DFT results

Compound & Space group & Functional & C$_{abs}$/V of a small sphere in water (400–700 nm) [μm²/μm³] & C$_{abs}$/V of a small sphere in water (700–1350 nm) [μm²/μm³] \\
\hline
Y3Cu2Ga & P4/mmm & DFT-r2SCAN & 19 & 6.9 \\
Ga$_{4}$Pt$_{3}$PdLa$_{2}$ & P-4m2 & DFT-r2SCAN & 24 & 5.8 \\
Au$_{7}$Cu$_{2}$Pd$_{3}$ & Fmmm & DFT-r2SCAN & 22 & 5.5 \\
Hg$_{3}$Au$_{2}$Ca$_{2}$ & Cmmm & DFT-r2SCAN & 22 & 4.8 \\
SbN$_{2}$Se$_{2}$ & C2/m & r²SCAN+rVV10 & 4.9 & 3.4 \\
Al$_{4}$GaIrSc & P4/mmm & DFT-r2SCAN & 15 & 6.2 \\
ThBeSn & P63/mmc & DFT-r2SCAN & 15 & 4.9 \\
Y6SbP3Se2 & C2/m & DFT-r2SCAN & 10 & 15 \\